With r²SCAN, we obtain for CrMn$_7$BeAl$_3$B$_8$ in Pmm2 a V/N of 9.3 A^3/atom.
Calculations on Ti$_2$SiN$_4$ in Pmma with r2SCAN+rVV10 yield a V/N of 10.0 A^3/atom.
Calculations on VO2 in P42/m with r2SCAN+U yield a maximum atomic magnetic moment μ$_{max}$ of 0.82 μ_B, a J$_s$ of 0.39 T and an energy gain of the FM state over the most stable alternative spin configuration of 5 meV per magnetic atom.
With r²SCAN, we obtain for SrNi5 in Pnma an elastic shear modulus of 48 GPa and a modulus of elasticity in tension of 126 GPa.